DFT results

LAK on r2SCAN geometries run on amorphous oxide of Ga and Zn in the atomic ratio 5:1, O atom (bonded to 3 Ga; 3.27 Å from the defect) at an O vacancy holding one H (charge -1; as H on metal; the missing O was bonded to 2 Ga and 1 Zn; nearest metals Ga at 1.6 Å, Ga at 1.6 Å, Zn at 2.3 Å, Ga at 2.9 Å and Ga at 3.1 Å) (remark: such values missed their lab check; a learned potential made the glass; metals trap two of the electrons) finished: quadrupole coupling C_Q of ¹⁷O = 5.31 MHz
r²SCAN run on amorphous oxide of In and Ga in the atomic ratio 1:2, O atom (bonded to 1 In and 2 Ga; 3.05 Å from the defect) at an O vacancy (charge +2; the missing O was bonded to 3 In and 1 Ga; nearest metals In at 2.3 Å, In at 2.3 Å, Ga at 2.5 Å, In at 2.9 Å and Ga at 3.6 Å) (remark: such values missed their lab check; a learned potential made the glass; includes a lasting rearrangement of the glass) finished: quadrupole coupling C_Q of ¹⁷O = 5.41 MHz, field-gradient asymmetry η = 0.81
r2SCAN with semicore states run on a-InGaZnO (In:Ga:Zn = 2:3:1), O atom (bonded to 2 Ga and 1 Zn at 1.80 to 1.93 Å), defect-free, quenched sample 5 (remark: such values missed their lab check; a learned potential made the glass) finished: quadrupole coupling C_Q of ¹⁷O = 5.31 MHz
HSE06 on r2SCAN geometries run on a-InGaZnO (In:Ga:Zn = 1:4:1), O atom (bonded to 2 In and 1 Ga; 3.44 Å from the defect) at interstitial H (charge +1; as a hydroxyl; nearest metals Ga at 2.3 Å, In at 2.5 Å, In at 2.5 Å, Ga at 2.6 Å and Ga at 2.8 Å) (remark: such values missed their lab check; a learned potential made the glass) finished: quadrupole coupling C_Q of ¹⁷O = 5.72 MHz